Calculated properties

We ran r²SCAN+rVV10 on an N atom (bonded to H and 2 C, and to Al of the surface) of intact adsorbed HNMe2 on amorphous Al₂O₃ with 7.2 OH groups/nm² (adsorbed at an areal density of 0.90/nm²) (remark: one small patch, and a learned potential made the glass; the surface is metastable, as it has a lower form) and found that its bond distance R(N–H) is 1.02 Å, its bond distance R(N–C) is 1.48 Å, its N–Al bond length to the surface is 2.06 Å and its height above the topmost non-hydrogen atom of the adsorbate-free surface is 0.1 Å.

When a substrate-free film of 3 cation layers cut parallel to (0001) from a wurtzite-type AlN crystal (P63mc) (2×2 in-plane cell, positive termination decorated with F⁻ and negative termination with H⁺, 3 of each per 33 Å²) is calculated with PBEsol on r²SCAN+rVV10 geometries (remark: not checked against measurements; sensitive to the arrangement of H), the difference in vacuum energy level, positively poled face minus negatively poled face is 4.57 eV.

When Sb-doped ZnO (P63mc, 2.78% of Zn sites substituted, 1.2×10²¹ cm⁻³) (neutral dopants in a periodic supercell, lattice constants fixed at the undoped r2SCAN values, 3m site symmetry, without SOC) is calculated with TASK on r²SCAN geometries (remark: not checked against measurements; another form is close in energy, and other methods may prefer it), the εF − εc is 0.796 eV.

We ran r²SCAN on an In atom (bonded to 6 O; 3.97 Å from the defect) at an O vacancy holding two H (charge +2; as one H on metal and a hydroxyl; the missing O was bonded to 1 In and 3 Zn; nearest metals Zn at 2.0 Å, Zn at 2.3 Å, Zn at 2.4 Å, In at 2.4 Å and Zn at 3.2 Å) in amorphous In-Zn oxide (In:Zn = 1:3) (remark: such values missed their lab check, which had only other elements; a learned potential made the glass) and found that its C_Q (e²qQ/h) of ¹¹⁵In is -97 MHz and its ηQ is 0.40.

When the reaction Si-CH3 + HF → Si-F + CH4 of one molecule with one Si-CH3 bond in hydrogenated amorphous silicon carbonitride (SiCN:H) with 39% H (modelled as Si36N22C28H54) (at one 1.87 Å bond picked as typical, with the attacked Si bonded to 1 H and 3 C, and the leaving C to 3 H and 1 Si at angles of 105°, 113° and 114° to the bond) is calculated with r²SCAN+rVV10 (remark: not checked against measurements; the glass is a bond-switching model), the energy of the unreacted molecule adjacent to the bond vs. the isolated molecule and guest-free glass is -0.60 eV.

We ran CCSD(T)//ωB97X-D3(BJ) on the electron-attachment-induced fragmentation of vapor-phase BiI₂ into BiI⁻ and neutral I (remark: not checked against measurements; a ground state's spin is unsure) and found that its minimum energy thermochemically required for the reaction at 0 K is -0.20 eV.

When an isolated pair of neutral Ar and Zr atoms (lowest electronic state found, head-on collision, by centre-of-mass energy) is calculated with scalar-relativistic LDA (remark: not checked against measurements), the apsis of the collision at 1000 eV is 0.548 Å and the apsis of the collision at 3000 eV is 0.3754 Å.

When Al/Sc-terminated Al₃Sc(111) with adsorbed AlBr₃ is calculated with detailed balance with unit sticking on optB88-vdW//rev-vdW-DF2 (remark: the same calculation in rev-vdW-DF2 missed its lab check on binding energies), the log10 of the desorption rate constant in s⁻¹ at 200 °C is -5.1, the log10 of the desorption rate constant in s⁻¹ at 300 °C is -1.4 and the log10 of the desorption rate constant in s⁻¹ at 400 °C is 1.1.

We ran r²SCAN+rVV10 on pseudomorphic cobalt on a bare TiN (100) surface (2-layer film) and found that its surface work function is 3.96 eV, its minimum interatomic distance between the first monolayer and substrate N is 1.95 Å, its atoms-in-molecules (AIM) charge per atom of the first layer is -0.04 e, its top-layer spin magnetic moment per atom (Hirshfeld, absolute value) is 2.03 μ_B and its top-layer εd relative to EF is -1.79 eV.

When Ni on Ga's site in wurtzite GaN in P63mc (charge 0, spin 3/2, about C3v symmetry, nucleus: N with 4 Ga at 1.95 to 1.96 Å, 4.9 Å from the atom with the most spin, mean of 6 alike) is calculated with PBEsol on HSE06 geometries, the ¹⁴N isotropic hyperfine coupling constant is 0.81 MHz, the ¹⁴N dipolar HFCC A_dip (A∥ = A_iso + 2A_dip) is 0.31 MHz, the ¹⁴N nuclear quadrupole coupling constant is -0.07 MHz and the atomic spin population (Voronoi partitioning) is 0.016 electrons.

We ran optB86b-vdW on r²SCAN geometries on palladium on the aluminum site (PdAl) in RuAl in Pm3̄m, no. 221 (remark: not checked against measurements) and found that its dissolution energy of Pd with elemental bulk Pd and Al as reference states is 2.18 eV.

We ran r²SCAN+rVV10 on GaN (wurtzite), La content 8.33% of cation sites ((0001) thin film under -2% biaxial strain, one quasirandom Ga₄₄La₄N₄₈ supercell, monodomain state) (remark: this method missed its lab check) and found that its out-of-plane d33,f of a substrate-clamped film is 1.81 pm/V.